First-principles data

Ta₄HfC₅ in I4/mmm by GAM (remark: doubtful: it includes the strain energy of another functional's geometry) => heat of formation -0.11 eV per atom
WTa₂ZrC₄ in I4̄m2 by PBEsol => heat of formation -0.54 eV per atom
InTi₂S in R3̄m by r2SCAN+SOC (remark: doubtful: it includes the strain energy of another functional's geometry) => heat of formation -0.88 eV per atom
Cs2ZnCl4F in P4/mmm by r2SCAN => heat of formation -1.75 eV per atom
Cu₅Pt₄ in I4/mmm by vdW-DF-C09 (remark: doubtful: it includes the strain energy of another functional's geometry) => heat of formation -0.06 eV per atom
BaN₃Br in P2₁/m by HSE06 => heat of formation -0.87 eV per atom
TaMoSe3Te in Pmm2 by HSE06 (remark: doubtful: it includes the strain energy of another functional's geometry) => heat of formation -0.69 eV per atom
SnPt₄ in Imma by PBEsol => heat of formation -0.23 eV per atom
Sn₂BaGe in I4̄2m by MACE-MPA-0 (machine-learned potential) => heat of formation -0.36 eV per atom
Ti₅SiCN₃ in Imm2 by LDA (remark: doubtful: it includes the strain energy of another functional's geometry) => heat of formation -1.36 eV per atom
Ti2Co3Cu3 in Fmmm by PBEsol => heat of formation -0.21 eV per atom
PdNi4In in F-43m by SCAN => heat of formation -0.04 eV per atom
W₃NbS₈ in R3̄m by SCAN+rVV10 (remark: doubtful: it includes the strain energy of another functional's geometry) => heat of formation -0.74 eV per atom
Th2Pb2IBr11 in P1 by r2SCAN => heat of formation -1.72 eV per atom
W₃MoO₈F₈ in Imm2 by r2SCAN+rVV10 => heat of formation -2.58 eV per atom
Sr₄Mg₄GaSiSn₂ in Pm by r2SCAN => heat of formation -0.54 eV per atom
PtCoNi₆ in P6̄m2 by MACE-MPA-0 (machine-learned potential) => heat of formation 0.00 eV per atom
Pb4Sn2S2Te3Se in Amm2 by HSE06 => heat of formation -0.38 eV per atom
CaTlTeI in R3m, sheet, 1 layer by rVV10 => heat of formation -1.15 eV per atom
BiSrO₃ in R3̄ by PBEsol+D3 => heat of formation -2.05 eV per atom
Mo₃TaSe₂S₄Te₂ in Cm by HSE06+D3(BJ) (remark: doubtful: it includes the strain energy of another functional's geometry) => heat of formation -0.81 eV per atom
Sc₂Sb₂Se₃S₃ in Pm by BEEF-vdW => heat of formation -1.05 eV per atom
Zr₄HfC₄N in I4/mmm by r2SCAN => heat of formation -1.28 eV per atom
Zn5In2Te8 in I-4m2 by HSE06 => heat of formation -0.55 eV per atom